WSeS (P-6m2) was studied in r²SCAN (remark: signs depend on the cell's orientation), where its second-order non-linear optical coefficient d22 equals -12.5 pm/V.
Within r²SCAN, Mg2SnGeN4 (#31) (remark: signs depend on the cell's orientation) is found to have a second-order non-linear optical coefficient d32 of 1.14 pm/V, a second-order non-linear optical coefficient d31 of 0.50 pm/V and a second-order non-linear optical coefficient d33 of 0.45 pm/V.
Be4Te3Se (#115) was studied in r²SCAN (remark: signs depend on the cell's orientation), where its second-order non-linear optical coefficient d31 equals 5.88 pm/V.
Within r²SCAN, CdZnSeS (P3m1) (remark: signs depend on the cell's orientation) is found to have a second-order non-linear optical coefficient d33 of -20.4 pm/V, a second-order non-linear optical coefficient d31 of 9.26 pm/V and a second-order non-linear optical coefficient d22 of -5.15 pm/V.
Ba5(BO3)3Br (#20) was studied in r²SCAN (remark: signs depend on the cell's orientation), where its second-order non-linear optical coefficient d14 equals 0.73 pm/V.
Within r²SCAN, LaSnF7 (P21) (remark: signs depend on the cell's orientation) is found to have a second-order non-linear optical coefficient d22 of -0.34 pm/V, a second-order non-linear optical coefficient d23 of 0.08 pm/V, a second-order non-linear optical coefficient d16 of 0.08 pm/V and a second-order non-linear optical coefficient d14 of 0.08 pm/V.
Within r²SCAN, LaMgON (#29) (remark: signs depend on the cell's orientation) is found to have a second-order non-linear optical coefficient d33 of -9.00 pm/V, a second-order non-linear optical coefficient d31 of -3.87 pm/V and a second-order non-linear optical coefficient d32 of -0.16 pm/V.
Within r²SCAN, MgGa2Te4 (#121) (remark: signs depend on the cell's orientation) is found to have a second-order non-linear optical coefficient d14 of -67.3 pm/V.
Within r²SCAN, BaSrAuBi (#216) (remark: signs depend on the cell's orientation) is found to have a second-order non-linear optical coefficient d14 of -46.8 pm/V.
BaCu2SiSeS3 (P1) was studied in r²SCAN (remark: signs depend on the cell's orientation), where its second-order non-linear optical coefficient d22 equals 18.0 pm/V, its second-order non-linear optical coefficient d23 equals -11.7 pm/V, its second-order non-linear optical coefficient d16 equals 9.33 pm/V, its second-order non-linear optical coefficient d11 equals 7.69 pm/V, its second-order non-linear optical coefficient d13 equals -6.72 pm/V and its second-order non-linear optical coefficient d31 equals -4.73 pm/V.
Within r²SCAN, La3SiO2N3 (#42) (remark: signs depend on the cell's orientation) is found to have a second-order non-linear optical coefficient d33 of 5.02 pm/V, a second-order non-linear optical coefficient d32 of -2.14 pm/V and a second-order non-linear optical coefficient d31 of -1.51 pm/V.
Within r²SCAN, Y2CuAuO4 (#187) (remark: signs depend on the cell's orientation) is found to have a second-order non-linear optical coefficient d22 of 1.16 pm/V.
CeHf7O16 (#1) was studied in r²SCAN (remark: signs depend on the cell's orientation), where its second-order non-linear optical coefficient d16 equals -5.15 pm/V, its second-order non-linear optical coefficient d23 equals 3.82 pm/V, its second-order non-linear optical coefficient d13 equals 3.10 pm/V, its second-order non-linear optical coefficient d12 equals -2.93 pm/V, its second-order non-linear optical coefficient d11 equals 1.97 pm/V and its second-order non-linear optical coefficient d31 equals -1.43 pm/V.
4H-SnS2 was studied in r²SCAN (remark: signs depend on the cell's orientation), where its second-order non-linear optical coefficient d31 equals -8.67 pm/V and its second-order non-linear optical coefficient d33 equals -4.99 pm/V.
Within r²SCAN, AlPS4 (I222) (remark: signs depend on the cell's orientation) is found to have a second-order non-linear optical coefficient d14 of 4.69 pm/V.
Sr4Al6CrO16 (#119) was studied in r²SCAN (remark: signs depend on the cell's orientation), where its second-order non-linear optical coefficient d31 equals 0.87 pm/V.
Within r²SCAN, Bi2MgSnO6 (#146) (remark: signs depend on the cell's orientation) is found to have a second-order non-linear optical coefficient d31 of -7.59 pm/V, a second-order non-linear optical coefficient d22 of -4.03 pm/V, a second-order non-linear optical coefficient d33 of -3.18 pm/V and a second-order non-linear optical coefficient d11 of -1.51 pm/V.
Within r²SCAN, RhSi3P2 (#1) (remark: signs depend on the cell's orientation) is found to have a second-order non-linear optical coefficient d33 of -173 pm/V, a second-order non-linear optical coefficient d13 of -69.8 pm/V, a second-order non-linear optical coefficient d23 of 49.0 pm/V, a second-order non-linear optical coefficient d16 of -34.5 pm/V, a second-order non-linear optical coefficient d22 of 30.5 pm/V and a second-order non-linear optical coefficient d11 of 20.7 pm/V.
Within r²SCAN, MgGaAlSe4 (#82) (remark: signs depend on the cell's orientation) is found to have a second-order non-linear optical coefficient d14 of 16.0 pm/V and a second-order non-linear optical coefficient d31 of -5.19 pm/V.
Within r²SCAN, SrAg2GeSeS3 (#1) (remark: signs depend on the cell's orientation) is found to have a second-order non-linear optical coefficient d11 of 10.8 pm/V, a second-order non-linear optical coefficient d23 of -8.55 pm/V, a second-order non-linear optical coefficient d22 of 6.74 pm/V, a second-order non-linear optical coefficient d12 of -4.35 pm/V, a second-order non-linear optical coefficient d13 of -3.52 pm/V and a second-order non-linear optical coefficient d31 of 2.09 pm/V.
Within r²SCAN, Cu2MgSiSeS3 (#8) (remark: signs depend on the cell's orientation) is found to have a second-order non-linear optical coefficient d33 of 3.80 pm/V, a second-order non-linear optical coefficient d31 of 2.23 pm/V, a second-order non-linear optical coefficient d32 of -1.89 pm/V, a second-order non-linear optical coefficient d13 of 1.20 pm/V, a second-order non-linear optical coefficient d12 of 0.60 pm/V and a second-order non-linear optical coefficient d11 of 0.40 pm/V.
Within r²SCAN, YAuSe2 (Pmn21) (remark: signs depend on the cell's orientation) is found to have a second-order non-linear optical coefficient d32 of 25.1 pm/V, a second-order non-linear optical coefficient d33 of 14.5 pm/V and a second-order non-linear optical coefficient d31 of 12.0 pm/V.
Within r²SCAN, Sn3(PO4)F3 (#146) (remark: signs depend on the cell's orientation) is found to have a second-order non-linear optical coefficient d11 of -1.23 pm/V, a second-order non-linear optical coefficient d22 of 0.59 pm/V, a second-order non-linear optical coefficient d33 of -0.55 pm/V and a second-order non-linear optical coefficient d31 of 0.30 pm/V.
Within r²SCAN, SrLaAl3O7 (#35) (remark: signs depend on the cell's orientation) is found to have a second-order non-linear optical coefficient d31 of 0.17 pm/V, a second-order non-linear optical coefficient d32 of -0.15 pm/V and a second-order non-linear optical coefficient d33 of -0.07 pm/V.
Na2ZnGe2S6 (#9) was studied in r²SCAN (remark: signs depend on the cell's orientation), where its second-order non-linear optical coefficient d12 equals -5.19 pm/V, its second-order non-linear optical coefficient d11 equals -3.16 pm/V, its second-order non-linear optical coefficient d13 equals 2.97 pm/V, its second-order non-linear optical coefficient d31 equals 2.41 pm/V, its second-order non-linear optical coefficient d33 equals -1.55 pm/V and its second-order non-linear optical coefficient d32 equals -0.06 pm/V.
Within r²SCAN, Sc3GaO6 (Cmc21) (remark: signs depend on the cell's orientation) is found to have a second-order non-linear optical coefficient d33 of -2.88 pm/V, a second-order non-linear optical coefficient d31 of 1.65 pm/V and a second-order non-linear optical coefficient d32 of 1.20 pm/V.
LaYCu2O2Te2 (P4mm) was studied in r²SCAN (remark: signs depend on the cell's orientation), where its second-order non-linear optical coefficient d31 equals -6.12 pm/V and its second-order non-linear optical coefficient d33 equals 5.15 pm/V.
Pb3TiO6 (#36) was studied in r²SCAN (remark: signs depend on the cell's orientation), where its second-order non-linear optical coefficient d31 equals 27.2 pm/V, its second-order non-linear optical coefficient d33 equals 15.7 pm/V and its second-order non-linear optical coefficient d32 equals 6.69 pm/V.
Zn2TeSe (#122) was studied in r²SCAN (remark: signs depend on the cell's orientation), where its second-order non-linear optical coefficient d14 equals -35.4 pm/V.
MgCd4Te5 (#119) was studied in r²SCAN (remark: signs depend on the cell's orientation), where its second-order non-linear optical coefficient d31 equals -48.8 pm/V.
Ba3(BO3)(PO4) (#186) was studied in r²SCAN (remark: signs depend on the cell's orientation), where its second-order non-linear optical coefficient d31 equals -0.53 pm/V and its second-order non-linear optical coefficient d33 equals -0.52 pm/V.
Within r²SCAN, C2H6KN4O4P (#43) (remark: signs depend on the cell's orientation) is found to have a second-order non-linear optical coefficient d32 of -1.06 pm/V, a second-order non-linear optical coefficient d31 of 0.88 pm/V and a second-order non-linear optical coefficient d33 of 0.05 pm/V.